DFT results

Ca1 O6 Sn2 Sr1 (Imm2)
functional: rigid-ion Morse (force field)
shear modulus (Hill average): 85.01 GPa
Young's modulus (Hill average): 216.3 GPa
Poisson's ratio (Hill average): 0.272
longitudinal speed of sound in a polycrystal: 6.774 km/s
transverse speed of sound in a polycrystal: 3.789 km/s
elastic Debye temperature: 535.0 K

Hf4 N5 Ti1 (R-3m)
functional: SevenNet-l3i5 (machine-learned potential)
shear modulus (Hill average): 118.0 GPa
Young's modulus (Hill average): 307.5 GPa
elastic constant C11: 402.3 GPa
elastic constant C12: 176.4 GPa
elastic constant C13: 196.4 GPa
elastic constant C33: 393.6 GPa

MgZnO2 (P3m1)
functional: GGA-PBEsol
shear modulus (Hill average): 43.16 GPa
Young's modulus (Hill average): 116.8 GPa
energy relative to the Pmm2 structure: -19.59 meV/atom

SiGe (P3m1)
functional: GGA-PBEsol
shear modulus (Hill average): 56.75 GPa
Young's modulus (Hill average): 138.2 GPa
elastic constant C11: 168.2 GPa
elastic constant C12: 45.93 GPa
elastic constant C13: 29.28 GPa

Mg5 Se2 Te3 (R3m)
functional: PET-OMAD-S (machine-learned potential)
shear modulus (Hill average): 10.52 GPa
Young's modulus (Hill average): 28.88 GPa
elastic constant C11: 55.98 GPa
elastic constant C12: 31.65 GPa
elastic constant C13: 26.31 GPa
elastic constant C33: 58.88 GPa

Si8 Ti2 W1 Zr1 (Amm2)
functional: PET-MAD-S 1.6 (machine-learned potential)
shear modulus (Hill average): 84.88 GPa
Young's modulus (Hill average): 211.9 GPa
Poisson's ratio (Hill average): 0.248
longitudinal speed of sound in a polycrystal: 6.697 km/s
transverse speed of sound in a polycrystal: 3.877 km/s
elastic Debye temperature: 524.3 K

Se1 Te6 Zn7 (R-3m)
functional: PET-OMAD-S (machine-learned potential)
shear modulus (Hill average): 24.90 GPa
Young's modulus (Hill average): 66.02 GPa
elastic constant C11: 93.07 GPa
elastic constant C12: 45.65 GPa
elastic constant C13: 50.89 GPa
elastic constant C33: 86.54 GPa

O6 Pb1 Sn2 Sr1 (P4/mmm)
functional: r²SCAN
shear modulus (Hill average): 97.12 GPa
Young's modulus (Hill average): 244.5 GPa
energy relative to the I-42m structure: 26.96 meV/atom